Simulation summary

Calculations on an O atom (bonded to 1 In, 1 Ga and 2 Zn; 2.50 Å from the defect) at an O vacancy holding one H (charge -1; as H on metal; the missing O was bonded to 2 Ga and 1 Zn; nearest metals Zn at 1.4 Å, Ga at 1.4 Å, Ga at 2.0 Å, Zn at 3.4 Å and Zn at 3.7 Å) in melt-quenched amorphous InGaZnO4 (quench rate 3 K/ps) with r²SCAN (remark: not checked against measurements; a learned potential made the glass; it may ionize in a larger cell; metals trap two of the electrons, and in HSE06 such forms are almost never as stable as charge +1; without the cell's charged background, about 0.2 eV higher per unit of positive charge; with the core hole its sign may differ) yield an O 1s BE shift (initial state only) vs. mean O BE of the defect-free film of -0.04 eV and an initial-state O 1s core-level binding energy shift relative to the same atom in the defect-free structure of -0.45 eV.